DFT results

r2SCAN+D4 run on Sr2ZnO2I2 in I4/mmm, no. 139, two-dimensional (2D) nanosheet, 1L nanosheet finished: ionization energy = 5.4 eV